First-principles data

Within r2SCAN meta-GGA, a neutral interstitial hydrogen atom (H_i) in Nb4VN5 (#187) (40-atom cell) is found to have a largest shift of a host atom of 0.044 Å.
Within r2SCAN meta-GGA, neutral antisite scandium on the indium sublattice (ScIn) in Sc3Ru2In3 (#157) (24-atom cell) is found to have a mean outward shift of the defect site's first shell of neighbours of 0.006 Å and a largest shift of a host atom of 0.294 Å.
Within PET-OMAD-S (machine-learned potential), SrCu2SiS4 (#121) is found to have a volume of 19.2 Å³/atom.
Within DFT (PBEsol), neutral antisite antimony on the copper sublattice (SbCu) in EuCuSb (#194) (24-atom cell, from the pure elements) is found to have a formation energy of 1.01 eV.
the In3Ga2As3Sb2(010) surface (#44) (8.7 Å film) was studied in r2SCAN meta-GGA, where its surface energy equals 0.51 J/m2.
Within DFT (PBEsol), CaSc2Cu9 (#12) (remark: doubtful: the k-mesh, or the interpolation on it, may be too coarse) is found to have a density of states within about 0.4 eV of the Fermi level of 0.625 states/eV per atom.
Within DFT (PBEsol), the (10-11) surface of Ti4In3 (P63/m) (7.8 Å film) is found to have a surface energy of 1.62 J/m2.
In2GaAl2As5 (#12) was studied in r2SCAN meta-GGA, where its density equals 5.956 g/cm³, its mean distance to the nearest neighbour equals 2.661 Å, its lattice constant a equals 12.81 Å, its lattice constant b equals 3.861 Å, its lattice constant c equals 9.497 Å and its β of the conventional cell equals 120.2 °.